When the reaction Ru(dmbd)(CO)3 → Ru(dmbd)(CO)2* + CO (Ru(dmbd)(CO)3 = tricarbonyl(2,3-dimethylbutadiene)ruthenium) on Cl-terminated Si(100)-(2×1), one Cl per surface dimer atom (slab cell with a surface area of 1.18 nm²) is calculated with rev-vdW-DF2//r²SCAN+rVV10 (remark: r2SCAN+rVV10 missed its lab check on barriers; the saddle may be that of another motion), the activation barrier (from the adsorbed state) is 1.82 eV and the transition-state energy (relative to the separated reactants) is 1.35 eV.
When the reaction ZrCl4 → ZrCl3* + Cl* (dissociative adsorption) on bare monoclinic HfO2(-111) (1.31 nm² cell) is calculated with rev-vdW-DF2//r²SCAN+rVV10 (remark: r2SCAN+rVV10 missed its lab check on barriers), the activation barrier (from the adsorbed state) is 0.45 eV, the transition-state energy (relative to the separated reactants) is -2.44 eV and the reverse barrier is 0.18 eV.
When the reaction BuSH → C4H9S* + H* (by C-H scission; BuSH = butanethiol) on clean Ru(10-10) (slab cell with a surface area of 0.92 nm²) is calculated with rev-vdW-DF2//r²SCAN+rVV10 (remark: r2SCAN+rVV10 missed its lab check on barriers; its electronic state is in doubt; r2SCAN+rVV10's magnetism here may be an artefact), the activation barrier (from the adsorbed state) is 0.61 eV and the transition-state energy (relative to the separated reactants) is -1.47 eV.
We ran rev-vdW-DF2//r²SCAN+rVV10 on the ligand transfer F* + SiCl4 → Cl* + SiFCl3, which hands Cl to a top Hf atom (originally bonded to 6 F) on amorphous HfOF2 (1.39 nm² cell) (remark: r2SCAN+rVV10 missed its lab check on barriers; a higher saddle may lie on the way; one site of one small amorphous model) and found that its activation barrier (from the adsorbed state) is 0.93 eV, its transition-state energy (relative to the separated reactants) is 0.51 eV, its reverse barrier (from the adsorbed products) is 0.94 eV and its overall barrier (largest rise from any state to a later one, desorption included) is 0.93 eV.
We ran optB88-vdW//r²SCAN+rVV10 on the reaction AsH3 → AsH2* + H* (with the H going to the surface's O, opening one of the surface's Si-O bonds) on methylated a-SiO₂ representing SiOCH, with surface densities of 2.8 nm⁻² for Si-CH₃ and 1.4 nm⁻² for OH (slab cell with a surface area of 1.45 nm²) (remark: r2SCAN+rVV10 missed its lab check on barriers; a lower path may exist; one patch of a glass that a learned potential made; the slab may have a lower form) and found that its activation barrier (from the adsorbed state) is 2.71 eV and its transition-state energy (relative to the separated reactants) is 2.25 eV.
When the reaction OctPO3H2 → C8H18O3P* + H* (by O-H scission; OctPO3H2 = octylphosphonic acid) on clean Mo(110) (slab cell with a surface area of 1.54 nm²) is calculated with r²SCAN+rVV10 (remark: this method missed its lab check on barriers; crowded by its periodic images), the activation barrier (from the adsorbed state) is 0.14 eV and the transition-state energy (relative to the separated reactants) is -2.35 eV.
We ran HSE06-D3(BJ)//r²SCAN+rVV10 on the reaction H2(g) + Cl* → H* + HCl(g) (exchange with a surface group; the two bonds swap partners) at a surface Ge atom next to Ge on Cl-covered Si(001)-2×1 (2.36 nm² cell) (remark: not checked against measurements) and found that its activation barrier (from the adsorbed state) is 1.81 eV, its transition-state energy (relative to the separated reactants) is 1.76 eV and its reverse barrier (from the adsorbed products) is 1.49 eV.
We ran r²SCAN+rVV10 on the reaction Zn(C2H5)2(g) + H* → ZnC2H5* + C2H6(g) (exchange with a surface group; the molecule's C atom bonds to the surface group's H atom, and the rest of the molecule stays on the surface) at a surface P atom on InP(001)-2×2:H (one H atom per surface dimer, 1.39 nm² supercell) (remark: not checked against measurements) and found that its activation barrier (from the adsorbed state) is 0.97 eV, its transition-state energy (relative to the separated reactants) is 0.18 eV, its reverse barrier (from the adsorbed products) is 1.83 eV and its overall barrier (largest rise from any state to a later one, desorption included) is 0.97 eV.
We ran r²SCAN+rVV10 on the reaction SiH4(g) → SiH3* + H* (dissociative adsorption) at two neighbouring atoms of a step's edge (bare Si and bare Si) on bilayer-stepped 4H-SiC(000-1), otherwise H-saturated (lateral cell area of 2.62 nm²) (remark: this method missed its lab check on barriers; a barrierless path may exist; a spin crossing wasn't calculated; a structure isn't fully relaxed; its electronic state is in doubt) and found that its activation barrier (from the adsorbed state) is 0.04 eV, its transition-state energy (relative to the separated reactants) is -0.21 eV and its overall barrier (largest rise from any state to a later one) is 0.04 eV.
When the etch step (*N)Si(OH)3 + HCOOH(g) → *NH + Si(OCHO)(OH)3(g) (HCOOH breaking the last Si-N back bond; once the site has reacted with 2 H2O) on β-Si3N4(0001) with 6.0 NH2 and 6.0 NH per nm² (1.50 nm² cell) is calculated with RPBE//r²SCAN+rVV10 (remark: r2SCAN+rVV10 missed its lab check on barriers), the activation barrier (from the adsorbed state) is 1.72 eV, the transition-state energy (relative to the separated reactants) is 1.33 eV and the reverse barrier (from the adsorbed products) is 2.30 eV.
We ran r²SCAN+rVV10 on the etch step *NiBr + *Br → NiBr2(g) (the Ni is an adatom, and takes Br from the terrace) on NiAl(110) with 1.1 Br per nm² on its terrace (A = 0.92 nm² per surface cell) (remark: not checked against measurements) and found that its activation barrier is 0.23 eV and its reverse barrier (from the adsorbed products) is 0.12 eV.
We ran optB88-vdW//r²SCAN+rVV10 on the reaction O-H* + Ru(chd)(CO)3 → O-Ru(CO)3(chd·H)* (Ru(chd)(CO)3 = tricarbonyl(1,3-cyclohexadiene)ruthenium) on amorphous Ta2O5 with 4.7 OH per nm² (1.27 nm² cell) (remark: r2SCAN+rVV10 missed its lab check on barriers; one patch of a glass that a learned potential made; the slab has a lower form) and found that its activation barrier (from the adsorbed state) is 1.33 eV and its transition-state energy (relative to the separated reactants) is 0.08 eV.
When the reaction SiMe2(NMe2)2 → SiMe2(NMe2)* + NMe2* (dissociative adsorption) on bare α-Al2O3(0001) (1.37 nm² cell) is calculated with ωB97M-V//r²SCAN+rVV10 (remark: r2SCAN+rVV10 missed its lab check on barriers), the activation barrier (from the adsorbed state) is 0.47 eV, the transition-state energy (relative to the separated reactants) is -2.13 eV and the reverse barrier is 0.61 eV.
When the reaction C2F3O2* → C2F3O* + O* at a full inhibitor layer of CF3COOH (bound by CF3COOH → C2O2F3* + ½ H2; 6.1 per nm²) on bare Cu(111) (1.48 nm² cell) is calculated with rev-vdW-DF2//r²SCAN+rVV10 (remark: r2SCAN+rVV10 missed its lab check on layers' densities and losses; other bonds change too), the activation barrier is 2.30 eV.
When the reaction O-H* + Hf(NMe2)4 → O-Hf(NMe2)3* + HNMe2 (first ligand exchange) on non-crystalline InGaZnO₄ with 6.9 surface OH per nm² (lateral cell area of 1.16 nm²) is calculated with rev-vdW-DF2//r²SCAN+rVV10 (remark: r2SCAN+rVV10 missed its lab check on barriers; a barrierless path may exist; a higher saddle may lie on the way; a lower path may exist; a more strongly bound state lies off this path; one patch of a glass that a learned potential made), the activation barrier (from the adsorbed state) is 0.38 eV.
When the reaction BH2* → BH* + H* (decomposition of an adsorbed fragment; the group's H moves to a surface Ge atom that is bonded to its site, and its B atom bonds to a surface Ge atom that is bonded to its site) at neighbouring atoms of two dimers in one row (Ge-BH2 and Ge-H) on otherwise clean Ge(001)-2×1 (2.56 nm² cell) is calculated with r²SCAN+rVV10 (remark: this method missed its lab check on barriers; other bonds change too; the surface rearranged as it relaxed), the activation barrier (from the start of the path) is 1.38 eV and the reverse barrier is 0.58 eV.